Calculated properties

Task: estimate the HISS result for InGeSb (space group P213).
Answer: volume 26.7 Å³ per atom

Q: What does LDA give for the potassium sodium lithium selenide K₂NaLiSe₂ (space group P4̄m2, #115)?
A: The volume is 24.7 Å³ per atom.

Task: estimate the r²SCAN result for the strontium cadmium oxide Sr₂CdO₃ (space group Imm2, #44) (+0.8% (001) biaxial strain).
Answer: volume 16.0 Å³ per atom

Q: What does HISS give for In₄GaAs₂Bi₃ (space group R3m, #160)?
A: The volume is 32.2 Å³ per atom.